Relaxed structures from a DFT study of interstitial O near the interface of amorphous HfO2 on amorphous Al2O3

They can include metastable forms and reference structures, such as a clean host or a free molecule. Learned potentials proposed many of the starting structures, and made any amorphous part.

A periodic cell (Al52Hf40O159), relaxed in r2SCAN:
251
Lattice="11 0 0 0 11 0 0 0 23.3476" pbc="T T T"
Al 7.799 5.728 0.01
Al 3.297 7.123 0.037
O 0.776 4.483 0.158
Hf 0.063 6.523 0.242
Hf 1.192 9.459 0.354
Hf 4.795 2.393 0.502
O 9.698 3.041 0.526
O 3.789 5.427 0.523
O 2.441 0.116 0.603
O 7.116 7.249 0.647
Hf 8.162 1.831 0.808
Hf 4.537 10.041 0.92
O 10.079 8.235 1.148
Hf 8.069 8.937 1.104
O 1.738 7.538 1.181
O 4.427 7.834 1.308
O 8.588 10.962 1.472
O 7.51 4.995 1.616
O 1.034 1.922 1.679
O 6.303 9.764 1.848
Hf 5.387 5.882 1.864
O 4.375 1.215 2.012
O 5.114 3.803 1.997
O 10.232 5.65 2.033
Hf 0.092 3.745 2.155
O 0.982 9.754 2.4
O 7.044 1.749 2.618
O 3.543 9.954 2.651
Hf 2.386 0.711 2.773
O 1.667 4.382 3.043
Hf 2.91 8.039 3.055
Hf 10.701 8.238 3.145
O 8.454 9.009 3.175
O 3.918 6.315 3.321
Hf 8.442 5.245 3.362
Hf 7.378 10.874 3.365
O 9.553 3.463 3.534
O 6.602 6.46 3.515
Hf 5.289 2.648 3.698
O 1.237 7.115 3.727
O 3.489 1.83 4.166
O 9.428 6.936 4.202
O 1.255 0.854 4.444
O 7.096 3.96 4.356
O 8.96 0.541 4.486
O 4.495 4.252 4.615
Hf 2.579 5.205 4.59
Hf 7.466 7.931 4.745
O 6.381 9.758 4.766
O 3.205 8.562 4.944
O 10.785 9.122 4.953
Hf 8.394 2.491 5.061
O 6.442 1.566 5.169
Hf 10.766 0.075 5.471
O 1.902 3.537 5.573
Hf 5.697 5.565 5.648
O 7.736 6.049 5.768
O 5.753 7.593 5.872
Hf 4.629 9.286 6.029
O 4.164 0.264 6.09
Hf 2.613 1.639 6.1
O 10.035 5.073 6.127
O 1.302 6.055 6.069
Hf 10.505 7.179 6.106
O 10.275 2.065 6.178
O 8.597 8.591 6.232
O 3.795 5.893 6.461
O 1.407 0.016 6.829
O 8.092 3.164 6.917
O 4.328 2.817 7.003
Hf 0.627 4.136 7.013
Hf 5.642 1.239 7.185
O 0.898 8.21 7.325
O 9.895 10.612 7.403
O 7.722 0.814 7.506
O 6.257 5.005 7.525
Hf 8.406 5.097 7.492
Hf 7.911 9.827 7.577
Hf 2.535 6.954 7.665
O 5.869 10.116 7.697
O 1.582 2.43 7.833
O 3.683 8.698 7.84
O 9.581 6.906 7.874
Hf 9.421 1.791 8.08
O 10.056 3.801 8.423
O 1.481 5.335 8.413
Hf 0.636 9.939 8.363
Hf 4.862 4.029 8.624
O 3.852 0.787 8.66
O 5.992 2.357 8.925
O 4.102 5.902 9.294
O 10.981 0.815 9.368
O 8.38 9.238 9.368
Hf 4.272 9.927 9.416
O 8.356 5.47 9.548
Hf 2.203 1.658 9.603
O 3.161 3.519 9.683
O 2.114 10.339 9.75
O 2.209 7.312 9.933
Hf 9.42 7.326 9.87
O 10.975 8.682 9.92
O 8.844 2.175 9.996
O 5.788 8.446 10.011
Hf 2.162 5.232 10.298
O 5.845 10.941 10.42
Hf 9.564 4.045 10.52
O 0.76 3.789 10.559
O 5.601 3.985 10.79
Hf 5.602 1.891 10.87
Hf 4.532 7.129 10.861
O 10.517 6.046 11.011
Hf 7.237 9.599 11.062
O 3.713 1.505 11.226
O 3.634 8.951 11.23
Hf 10.181 0.836 11.287
Hf 1.516 8.885 11.34
O 8.363 7.862 11.497
O 1.276 1.445 11.578
O 8.238 0.263 11.768
O 3.202 5.949 12.005
O 6.127 6.482 12.032
O 10.152 2.685 12.123
O 8.235 4.428 12.058
Al 6.499 4.737 12.065
O 10.973 10.111 12.1
Al 0.859 3.168 12.222
Al 2.739 1.208 12.702
O 6.479 2.083 12.691
Al 10.732 6.273 12.769
O 1.106 7.448 12.826
Al 7.471 7.319 12.971
O 6.814 9.084 12.995
O 0.629 4.771 13.097
O 2.128 10.454 13.204
Al 8.122 1.322 13.327
O 2.247 2.915 13.341
O 4.265 0.634 13.6
O 9.056 6.331 13.569
Al 2.726 6.616 13.612
O 9.807 0.71 13.693
O 6.562 4.563 13.864
Al 0.331 10.658 13.861
Al 8.356 4.529 13.978
O 3.548 8.193 13.982
Al 5.628 1.54 14.172
Al 3.588 10.018 14.23
O 8.626 2.797 14.305
O 7.013 0.466 14.527
O 4.359 5.842 14.478
Al 1.518 4.111 14.656
O 6.741 7.289 14.736
Al 6.828 9.7 14.659
O 0.87 1.209 14.841
Al 10.221 2.108 14.904
Al 4.887 7.506 15.003
Al 5.362 4.58 15.136
O 1.935 5.861 15.058
O 10.835 9.63 15.214
O 10.838 3.801 15.344
O 5.174 9.495 15.3
O 5.223 2.751 15.416
O 8.225 9.169 15.605
O 3.115 10.862 15.739
O 8.426 5.187 15.8
O 2.434 3.236 15.946
Al 8.206 7.29 15.874
Al 2.212 1.388 15.954
O 9.978 7.065 16.203
O 9.677 1.202 16.326
Al 10.258 5.182 16.43
Al 9.315 10.407 16.352
Al 0.051 8.441 16.502
O 4.27 7.321 16.663
Al 2.311 6.271 16.796
O 5.849 4.892 16.869
Al 4.34 10.297 16.975
Al 5.535 2.357 17.183
O 1.617 7.917 17.153
Al 7.625 4.672 17.329
O 0.755 5.495 17.332
O 7.265 2.852 17.36
O 5.357 0.673 17.458
O 7.342 7.179 17.462
Al 8.541 1.661 17.558
O 10.325 9.67 17.633
O 8.002 10.996 17.597
O 2.484 1.567 17.658
Al 2.562 3.4 17.751
Al 5.591 7.61 17.789
O 3.207 5.171 17.898
O 9.625 4.393 17.953
O 5.465 9.314 18.018
O 2.928 10.066 18.144
O 4.435 3.151 18.395
Al 4.915 4.966 18.454
Al 6.759 10.351 18.645
Al 2.113 8.645 18.69
O 1.201 3.533 18.927
Al 0.19 5.009 18.997
Al 2.571 0.53 19.111
O 9.144 2.063 19.13
O 7.634 5.149 19.063
O 5.329 6.577 19.155
Al 7.981 7.041 19.248
Al 10.667 10.366 19.23
O 0.792 0.682 19.471
O 9.687 6.973 19.512
O 7.574 8.949 19.464
Al 8.839 3.861 19.587
O 0.689 9.003 19.686
O 3.063 7.841 19.905
O 1.08 6.238 19.961
O 6.69 0.476 20.135
O 2.787 1.966 20.179
Al 1.018 2.32 20.198
O 5.361 4.442 20.262
Al 4.011 3.177 20.406
O 3.42 10.431 20.426
O 9.45 10.78 20.406
Al 8.291 1.297 20.527
O 10.31 4.189 20.548
Al 10.993 7.565 20.457
Al 2.664 6.258 20.759
O 7.858 3.065 20.854
Al 5.737 6.118 20.957
O 7.239 7.06 20.964
O 2.981 4.49 21.113
Al 3.947 8.786 21.176
Al 7.218 8.795 21.176
Al 5.468 0.401 21.498
O 5.124 2.316 21.523
O 5.606 9.448 21.539
O 3.706 0.148 21.681
Al 6.434 3.561 21.658
O 4.332 6.967 21.711
O 0.549 2.388 21.922
O 0.076 8.062 22.172
Al 9.544 10.631 22.156
O 8.497 1.037 22.304
Al 10.404 3.833 22.366
O 6.426 5.174 22.383
O 1.951 6.309 22.417
O 8.351 9.335 22.439
O 9.453 5.508 22.728
O 3.065 8.891 22.789
Al 2.531 4.536 22.906
O 0.094 10.921 22.902
O 2.893 2.785 23.248
O 5.612 0.51 23.273
Al 1.445 1.534 23.292
O 6.72 2.89 23.331

A periodic cell (Al52Hf40O159, charge +2), relaxed in r2SCAN:
251
Lattice="11 0 0 0 11 0 0 0 23.3476" pbc="T T T"
O 0.783 4.468 0.145
Al 7.833 5.725 0.073
Al 3.318 7.09 0.069
Hf 0.074 6.513 0.297
Hf 1.181 9.464 0.329
O 2.405 0.119 0.499
Hf 4.689 2.325 0.492
O 3.807 5.369 0.48
O 9.667 3.067 0.553
O 7.131 7.237 0.68
Hf 8.128 1.88 0.864
Hf 4.494 9.995 1.04
O 10.02 8.201 1.138
Hf 8.042 8.942 1.092
O 1.748 7.547 1.165
O 4.431 7.765 1.382
O 8.576 10.989 1.404
O 0.99 1.919 1.646
O 7.477 4.931 1.632
O 6.294 9.798 1.843
Hf 5.351 5.811 1.907
O 4.347 1.106 1.99
O 5.036 3.726 2.002
O 10.195 5.6 2.009
Hf 0.076 3.733 2.192
O 0.854 9.846 2.32
O 6.992 1.733 2.609
O 3.399 9.904 2.691
Hf 2.307 0.704 2.751
O 1.645 4.395 3.06
Hf 2.863 7.96 3.11
Hf 10.616 8.367 3.152
O 8.426 9.048 3.171
O 3.869 6.235 3.338
Hf 8.424 5.234 3.386
Hf 7.349 10.88 3.41
O 6.574 6.433 3.515
O 9.534 3.448 3.551
Hf 5.267 2.606 3.713
O 1.118 7.197 3.696
O 3.452 1.808 4.129
O 9.39 6.954 4.166
O 1.219 0.857 4.426
O 7.077 3.936 4.364
O 8.949 0.554 4.476
O 4.503 4.204 4.645
Hf 2.598 5.115 4.642
Hf 7.438 7.915 4.741
O 6.334 9.73 4.743
O 3.182 8.46 4.995
O 10.737 9.163 4.979
O 6.447 1.512 5.148
Hf 8.375 2.491 5.087
Hf 10.74 0.106 5.488
O 1.872 3.479 5.571
Hf 5.697 5.536 5.675
O 7.733 6.022 5.75
O 5.741 7.565 5.878
O 1.3 6.031 6.038
Hf 4.61 9.256 6.039
O 4.165 0.238 6.057
Hf 2.613 1.603 6.098
O 10.024 5.057 6.112
Hf 10.502 7.158 6.073
O 10.258 2.076 6.204
O 8.562 8.58 6.223
O 3.791 5.829 6.493
O 1.402 0.006 6.811
O 8.062 3.157 6.936
O 4.323 2.796 6.997
Hf 0.604 4.104 7.016
Hf 5.622 1.212 7.202
O 0.881 8.198 7.297
O 9.879 10.611 7.406
O 7.7 0.803 7.515
Hf 8.404 5.095 7.5
O 6.26 5.006 7.551
Hf 7.903 9.814 7.58
Hf 2.512 6.945 7.65
O 5.859 10.085 7.686
O 1.588 2.409 7.828
O 9.579 6.897 7.854
O 3.679 8.673 7.852
Hf 9.388 1.789 8.102
Hf 0.627 9.927 8.341
O 10.038 3.799 8.425
O 1.49 5.303 8.39
O 3.858 0.75 8.617
Hf 4.841 4.022 8.624
O 5.971 2.354 8.931
O 4.098 5.895 9.319
O 10.968 0.812 9.354
O 8.377 9.232 9.369
Hf 4.29 9.903 9.416
Hf 2.233 1.637 9.578
O 8.355 5.471 9.558
O 3.147 3.514 9.697
O 2.113 10.329 9.732
O 2.13 7.3 9.883
Hf 9.407 7.331 9.855
O 10.949 8.711 9.907
O 8.829 2.187 10.017
O 5.809 8.44 10.026
Hf 2.147 5.248 10.291
O 5.876 10.94 10.398
Hf 9.558 4.056 10.532
O 0.718 3.825 10.554
O 5.616 3.982 10.815
Hf 5.652 1.889 10.883
Hf 4.581 7.101 10.871
O 10.5 6.077 11.015
Hf 7.257 9.609 11.071
O 3.758 1.475 11.19
O 3.627 8.906 11.198
Hf 10.21 0.825 11.265
Hf 1.515 8.875 11.285
O 1.306 1.462 11.54
O 8.371 7.867 11.502
O 8.279 0.257 11.789
O 3.186 6.001 12.004
O 8.264 4.45 12.103
Al 6.517 4.724 12.094
O 6.147 6.472 12.065
O 0.012 10.136 12.107
O 10.165 2.648 12.156
Al 0.863 3.171 12.192
Al 2.772 1.238 12.664
O 6.534 2.09 12.712
Al 10.716 6.315 12.762
O 1.093 7.489 12.823
Al 7.486 7.334 12.976
O 6.822 9.093 13.007
O 0.614 4.803 13.069
O 2.173 10.498 13.218
Al 8.166 1.312 13.349
O 2.285 2.972 13.27
O 4.298 0.69 13.598
O 9.059 6.382 13.619
Al 2.692 6.709 13.581
O 9.808 0.664 13.797
O 6.572 4.555 13.9
Al 0.384 10.676 13.856
Al 8.368 4.526 14.001
O 3.568 8.241 13.994
Al 5.682 1.553 14.192
Al 3.623 10.079 14.238
O 8.66 2.797 14.342
O 4.364 5.849 14.501
O 7.045 0.462 14.554
Al 1.536 4.206 14.559
Al 6.865 9.694 14.674
O 0.938 1.272 14.768
O 6.757 7.329 14.759
Al 10.273 2.124 14.89
O 1.925 5.96 15.043
Al 4.902 7.512 14.982
Al 5.346 4.562 15.148
O 10.924 9.653 15.241
O 10.883 3.826 15.333
O 5.192 9.523 15.325
O 5.287 2.729 15.483
O 8.286 9.191 15.624
Al 2.307 1.545 15.827
O 2.495 3.379 15.823
O 8.469 5.195 15.818
O 3.197 10.992 15.763
Al 8.264 7.298 15.851
O 10.049 7.033 16.26
Al 9.401 10.461 16.319
O 9.846 1.266 16.393
Al 10.311 5.17 16.428
Al 0.089 8.442 16.509
O 4.238 7.32 16.652
Al 2.482 6.342 16.75
O 5.859 4.89 16.874
Al 4.398 10.336 16.961
O 1.622 7.881 17.22
Al 5.642 2.372 17.254
Al 7.615 4.763 17.326
O 0.914 5.281 17.319
O 7.358 7.178 17.44
O 5.482 0.66 17.495
O 7.391 2.907 17.487
O 8.123 0.101 17.625
Al 8.712 1.746 17.606
O 2.323 1.808 17.562
Al 2.137 3.687 17.584
O 10.329 9.649 17.632
Al 5.591 7.603 17.773
O 3.242 5.147 17.901
O 9.673 4.459 18.009
O 5.474 9.311 18.002
O 2.919 10.144 18.145
O 4.606 3.125 18.5
Al 4.939 4.944 18.467
Al 6.769 10.435 18.536
Al 2.108 8.694 18.714
Al 2.271 0.623 18.805
Al 0.171 5.054 19.047
O 1.135 3.489 19.067
O 7.62 5.246 19.062
O 5.29 6.581 19.134
O 9.382 2.131 19.243
Al 8.016 7.136 19.224
Al 10.562 10.318 19.248
O 0.63 0.74 19.377
O 7.65 9.038 19.373
O 9.72 6.946 19.541
Al 8.755 3.983 19.605
O 0.666 9.025 19.701
O 3.037 7.88 19.93
Al 0.159 2.382 20.045
O 1.099 6.246 19.963
O 6.726 0.528 20.071
O 3.218 1.526 20.052
Al 4.089 3.193 20.29
O 5.38 4.498 20.321
Al 0.019 7.572 20.498
O 9.427 10.829 20.47
Al 8.274 1.328 20.551
O 10.255 4.154 20.573
O 7.764 3.064 20.748
Al 2.7 6.229 20.744
O 2.877 10.358 20.75
O 7.203 7.189 20.897
O 2.976 4.422 21.036
Al 5.782 6.153 20.953
Al 7.166 8.922 21.06
O 3.487 0.55 21.159
Al 3.909 8.754 21.218
O 5.487 9.585 21.236
Al 5.471 0.464 21.371
O 5.102 2.309 21.473
Al 6.405 3.578 21.678
O 4.357 6.974 21.708
O 0.394 2.343 21.849
O 0.114 8.067 22.201
Al 9.453 10.691 22.243
O 8.427 1.117 22.317
O 6.542 5.199 22.349
Al 10.388 3.854 22.43
O 1.989 6.288 22.398
O 8.219 9.406 22.416
O 9.47 5.519 22.724
Al 2.525 4.5 22.85
O 3.179 8.899 22.876
O 0.038 10.937 22.921
O 5.299 0.401 23.112
Al 1.307 1.499 23.246
O 2.82 2.731 23.163
O 6.616 2.818 23.32

A periodic cell (Al52Hf40O159, charge +2), relaxed in r2SCAN:
251
Lattice="11 0 0 0 11 0 0 0 23.3476" pbc="T T T"
O 0.798 4.441 0.094
Al 7.808 5.728 0.084
Al 3.261 7.141 0.07
Hf 1.098 9.472 0.248
Hf 0.067 6.492 0.307
Hf 4.761 2.331 0.468
O 3.794 5.458 0.506
O 9.708 3.039 0.551
O 7.052 7.225 0.707
O 2.594 10.911 0.721
Hf 8.171 1.844 0.857
Hf 4.544 9.946 1.036
O 1.73 7.556 1.118
Hf 8.031 8.919 1.109
O 9.959 8.1 1.167
O 4.387 7.854 1.342
O 8.515 10.97 1.474
O 1.114 1.913 1.577
O 7.507 4.943 1.644
Hf 5.333 5.859 1.92
O 6.305 9.798 1.879
O 4.428 1.203 2.024
O 5.076 3.788 1.962
O 10.231 5.544 2.015
Hf 0.082 3.707 2.201
O 0.91 9.739 2.322
O 7.041 1.779 2.615
O 3.47 9.995 2.738
Hf 2.401 0.791 2.827
O 1.662 4.36 3.057
Hf 2.794 8.065 3.1
Hf 10.602 8.376 3.157
O 8.426 9.044 3.187
O 3.819 6.33 3.297
Hf 8.433 5.227 3.394
Hf 7.361 10.908 3.416
O 6.567 6.438 3.531
O 9.555 3.434 3.562
Hf 5.31 2.667 3.684
O 1.103 7.182 3.687
O 3.495 1.876 4.171
O 9.385 6.943 4.168
O 1.24 0.896 4.431
O 7.092 3.945 4.374
O 8.967 0.556 4.49
O 4.512 4.283 4.587
Hf 2.588 5.178 4.613
Hf 7.434 7.924 4.748
O 6.346 9.745 4.757
O 3.149 8.515 4.989
O 10.745 9.174 4.984
O 6.456 1.527 5.133
Hf 8.389 2.491 5.098
Hf 10.765 0.117 5.5
O 1.899 3.524 5.584
Hf 5.687 5.562 5.692
O 7.722 6.045 5.776
O 5.728 7.588 5.879
O 1.287 6.056 6.039
Hf 4.603 9.282 6.029
O 4.169 0.265 6.059
Hf 2.637 1.656 6.144
O 10.015 5.063 6.109
Hf 10.489 7.172 6.077
O 10.27 2.088 6.209
O 8.571 8.582 6.227
O 3.776 5.873 6.468
O 1.412 0.031 6.825
O 8.062 3.164 6.943
O 4.342 2.822 6.996
Hf 0.606 4.129 7.011
Hf 5.64 1.228 7.191
O 0.875 8.214 7.303
O 9.887 10.619 7.407
O 7.715 0.812 7.494
Hf 8.399 5.102 7.506
O 6.252 5.015 7.565
Hf 2.506 6.966 7.649
Hf 7.905 9.823 7.574
O 5.859 10.108 7.684
O 1.589 2.438 7.841
O 3.674 8.697 7.845
O 9.583 6.897 7.861
Hf 9.398 1.799 8.107
O 10.041 3.809 8.428
O 1.487 5.325 8.393
Hf 0.631 9.939 8.351
O 3.843 0.775 8.616
Hf 4.86 4.022 8.655
O 5.98 2.341 8.937
O 4.103 5.894 9.32
O 10.971 0.823 9.364
O 8.379 9.242 9.364
Hf 4.281 9.923 9.412
Hf 2.221 1.649 9.596
O 8.354 5.476 9.563
O 3.154 3.517 9.706
O 2.113 10.343 9.741
O 2.165 7.314 9.895
Hf 9.414 7.338 9.856
O 10.961 8.709 9.911
O 8.833 2.191 10.019
O 5.799 8.447 10.015
Hf 2.153 5.25 10.288
O 5.868 10.941 10.397
Hf 9.56 4.063 10.531
O 0.728 3.82 10.55
O 5.621 3.974 10.812
Hf 5.641 1.881 10.893
Hf 4.559 7.121 10.865
O 10.502 6.075 11.015
Hf 7.249 9.606 11.063
O 3.748 1.469 11.212
O 3.631 8.934 11.208
Hf 10.198 0.836 11.278
Hf 1.519 8.891 11.306
O 8.364 7.866 11.493
O 1.296 1.46 11.558
O 8.264 0.26 11.785
O 3.184 5.992 12.002
O 8.256 4.452 12.1
Al 6.509 4.735 12.089
O 6.133 6.478 12.055
O 10.998 10.133 12.104
O 10.163 2.665 12.157
Al 0.862 3.18 12.194
Al 2.755 1.233 12.688
O 6.508 2.067 12.724
Al 10.711 6.315 12.764
O 1.089 7.486 12.826
Al 7.476 7.334 12.966
O 6.82 9.092 13
O 0.614 4.808 13.071
O 2.159 10.469 13.211
O 2.277 2.974 13.276
Al 8.143 1.294 13.354
O 4.259 0.684 13.645
O 9.049 6.39 13.617
Al 2.682 6.684 13.581
O 9.806 0.667 13.772
O 6.564 4.545 13.89
Al 0.372 10.661 13.855
Al 8.358 4.509 13.993
O 3.551 8.216 13.989
Al 5.664 1.532 14.209
O 8.642 2.78 14.34
Al 3.602 10.05 14.252
O 4.358 5.827 14.496
O 7.032 0.441 14.56
Al 1.531 4.181 14.566
O 6.745 7.322 14.746
Al 6.849 9.671 14.679
O 0.935 1.247 14.772
Al 10.265 2.111 14.878
O 1.924 5.934 15.048
Al 4.888 7.495 14.975
Al 5.345 4.545 15.144
O 10.904 9.641 15.24
O 10.867 3.812 15.316
O 5.174 9.499 15.317
O 5.283 2.718 15.491
O 8.277 9.172 15.625
O 2.454 3.328 15.842
O 8.461 5.186 15.798
Al 8.264 7.276 15.824
O 3.142 10.915 15.793
Al 2.279 1.487 15.879
O 10.048 7.02 16.246
Al 9.393 10.438 16.33
O 9.845 1.247 16.381
Al 10.308 5.158 16.41
Al 0.087 8.428 16.506
O 4.225 7.293 16.646
Al 2.468 6.32 16.757
O 5.857 4.871 16.871
Al 4.361 10.306 16.989
O 1.619 7.873 17.225
Al 5.638 2.345 17.258
Al 7.617 4.756 17.317
O 0.902 5.278 17.311
O 7.357 7.145 17.418
O 5.475 0.628 17.468
O 7.388 2.892 17.493
O 8.118 0.09 17.609
Al 8.712 1.733 17.593
O 2.392 1.776 17.609
Al 2.152 3.647 17.6
O 10.34 9.634 17.642
Al 5.588 7.572 17.754
O 3.238 5.117 17.904
O 9.651 4.441 17.978
O 5.467 9.28 17.989
O 2.91 10.144 18.225
O 4.607 3.081 18.515
Al 4.939 4.905 18.459
Al 6.753 10.426 18.509
Al 2.093 8.694 18.717
Al 2.408 0.682 18.95
O 1.105 3.483 19.048
Al 0.151 5.059 19.028
O 7.62 5.237 19.059
O 5.284 6.551 19.118
O 9.401 2.106 19.23
Al 8.028 7.128 19.192
Al 10.6 10.318 19.249
O 7.649 9.018 19.332
O 0.691 0.707 19.41
O 9.736 6.931 19.491
Al 8.756 3.97 19.58
O 0.683 9.026 19.75
O 1.11 6.255 19.92
O 3.056 7.896 19.922
O 6.713 0.505 20.046
Al 0.16 2.345 20.006
O 3.705 0.495 20.303
Al 4.076 3.2 20.314
O 5.404 4.462 20.297
O 2.909 1.778 20.375
O 9.412 10.8 20.442
Al 8.25 1.303 20.532
O 10.236 4.203 20.547
Al 0.011 7.55 20.486
O 7.79 3.044 20.732
Al 2.698 6.222 20.703
Al 5.831 6.095 20.909
O 7.21 7.176 20.866
O 2.986 4.456 21.026
Al 7.123 8.91 21.002
O 5.444 9.559 21.124
Al 5.312 0.466 21.241
Al 4.033 8.555 21.213
O 5.111 2.316 21.477
Al 6.431 3.544 21.66
O 4.401 6.875 21.68
O 0.308 2.363 21.816
O 0.055 8.002 22.193
Al 9.316 10.611 22.192
O 8.373 1.079 22.302
O 6.568 5.166 22.325
Al 10.338 3.885 22.398
O 1.992 6.311 22.359
O 8.085 9.365 22.416
O 2.153 0.278 22.714
O 9.444 5.508 22.742
O 3.159 8.889 22.707
Al 2.566 4.594 22.841
O 5.162 0.359 23.017
Al 1.39 1.863 23.146
O 10.701 10.694 23.136
O 2.908 2.861 23.18
O 6.665 2.801 23.316
